Calculated properties

* LaCuSb (space group P-6m2): revTPSS calculated band gap 0.0 eV
* monoclinic TlKTeSe₄ (space group Cm), +0.8% biaxial strain in the (001) plane: PBEsol frequency of the lowest Γ-point optical mode (negative values denote imaginary frequencies) 34.32 cm⁻¹
* LiAlI4 (space group I-4): PBEsol calculated band gap 3.5 eV
* orthorhombic AuPt₃ (space group Cmmm): PBEsol (remark: doubtful) average electron speed at the Fermi level 3.764 10⁵ m/s
* tetragonal AlZr₂Sc (space group P4/mmm): SevenNet-l3i5 (machine-learned potential) VRH shear modulus G 28.13 GPa, polycrystalline Young's modulus (Hill) 76.10 GPa, elastic stiffness coefficient c11 116.6 GPa, elastic stiffness coefficient c12 77.75 GPa, elastic stiffness coefficient c13 69.03 GPa, elastic stiffness coefficient c33 110.3 GPa
* rhombohedral KNO₃ (space group R3m), +1% biaxial strain in the (10-10) plane: r2SCAN+D3(BJ) (remark: doubtful) hole effective mass (harmonic mean over directions) 3.412 m_0
* cubic VHfF₆ (space group Fm3̄m): LDA largest atomic spin magnetic moment 2.587 Bohr magnetons
* monoclinic In₂Sc₂GaN₅ (space group C2/m): PET-OMAD-S (machine-learned potential) formation enthalpy -0.8 eV atom⁻¹
* paramontroseite VO₂, -1.2% biaxial strain in the (010) plane: SevenNet-0 (machine-learned potential) (remark: doubtful: it relaxed to a cell whose proportions differ from the given one's by over 8%) frequency of the lowest Γ-point optical mode (negative values denote imaginary frequencies) 44.68 cm⁻¹
* Sr4SeS3 (space group Cmmm): PBEsol formation enthalpy -2.2 eV atom⁻¹
* tetragonal Ga₃AuLa (space group I4mm): mBEEF formation enthalpy -0.8 eV atom⁻¹
* orthorhombic VNbC (space group Cmmm): AM05 calculated band gap 0.0 eV
* BaFCl (space group P-6m2): LDA calculated direct gap E_g,dir 4.615 eV
* rhombohedral ordered Sc₀.₅Al₀.₅N (space group R3̄m), +3% biaxial strain in the (0001) plane, other dimensions held: HSE06 calculated direct gap E_g,dir 2.888 eV
* hexagonal HfTe (space group P6₃mc): optB88-vdW (remark: doubtful: the k-mesh, or the interpolation on it, may be too coarse) D(E) averaged from about 0.2 eV below to about 0.2 eV above E_F 0.678 states/eV per atom, average electron speed at the Fermi level 1.705 10⁵ m/s
* tetragonal SnZnCu₂S₄ (space group I4̄): HSE06 calculated band gap 1.3 eV
* trigonal Pt₂TaSSe₅ (space group P3m1): SCAN D(E) averaged from about 0.2 eV below to about 0.2 eV above E_F 0.238 states/eV per atom
* tetragonal CuPdMg₄ (space group I422): PBEsol (remark: without LO-TO splitting) highest Γ-point phonon frequency 270 cm⁻¹
* triclinic Al₆N₂P₂SbAs (space group P1): PBEsol (remark: without LO-TO splitting) highest Γ-point phonon frequency 662 cm⁻¹
* monoclinic In₅P₃AsSb (space group Cm): PBEsol cell volume per atom 28 Å3/atom
* Y3ScC2Se2 (space group P3m1): r²SCAN cell volume per atom 19 Å3/atom
* orthorhombic Ni₂LaCaSi₄ (space group Amm2): PBEsol D(E) averaged from about 0.2 eV below to about 0.2 eV above E_F 0.422 states/eV per atom, VRH shear modulus G 65.05 GPa, polycrystalline Young's modulus (Hill) 163.2 GPa, Hill-averaged Poisson ratio 0.254, longitudinal acoustic velocity (polycrystalline average) 6.285 km s⁻¹, polycrystalline shear wave velocity 3.608 km s⁻¹
* hexagonal AlAuTi (space group P6̄2m): PBEsol D(E) averaged from about 0.2 eV below to about 0.2 eV above E_F 0.969 states/eV per atom, VRH shear modulus G 51.82 GPa, polycrystalline Young's modulus (Hill) 138.6 GPa, elastic stiffness coefficient c11 222.1 GPa, elastic stiffness coefficient c12 120.0 GPa, elastic stiffness coefficient c13 119.7 GPa
* trigonal Ga₅InP₃Sb₃ (space group P3m1): PET-OMat-S (machine-learned potential) cell volume per atom 26 Å3/atom
* orthorhombic V₂NbTaO₁₀ (space group Amm2): PBEsol frequency of the lowest Γ-point optical mode (negative values denote imaginary frequencies) -75.21 cm⁻¹, average high-frequency dielectric constant 5.492, polarization-averaged long-wavelength refractive index 2.344
* tetragonal GaCaSr₂N₃ (space group P4/mmm): r2SCAN0 calculated direct gap E_g,dir 1.218 eV
* tetragonal SnAg₂MgTe₄ (space group I4̄), +1.2% uniaxial strain along [100]: PBEsol calculated band gap 0.2 eV
* trigonal PbFe₂Ba₃O₉ (space group P3̄m1): HSE06 (remark: not the ground state) D(E) averaged from about 0.4 eV below to about 0.4 eV above E_F 0.076 states/eV per atom, spin polarization around the Fermi energy 95.24 %, largest atomic spin magnetic moment 3.705 Bohr magnetons
* trigonal In₂Ag₃Ni (space group P3̄m1): HSE06 cell volume per atom 18 Å3/atom
* zincblende BeSe, +1% biaxial strain in the (001) plane, other dimensions held: DSH+SOC calculated direct gap E_g,dir 5.635 eV [experimental value: unstrained BeSe (zincblende, F-43m): smallest direct gap = 5.5 eV (direct gap at zone centre)]
* trigonal PbGe₈Si₃ (space group P3m1): HSE06 cell volume per atom 23 Å3/atom
* tetragonal Sn₂Mo (space group I4/mcm): rSCAN cell volume per atom 21 Å3/atom